## Pt2Ga2Al (P3m1)
r²SCAN+rVV10 results
net magnetic moment μ: 0.00 Bohr magnetons per atom

## CaAlO(BO<sub>3</sub>) (Ccc2)
hybrid DFT (HSE06) results
computed smallest direct band-gap energy E<sub>g</sub>,dir: 6.59 eV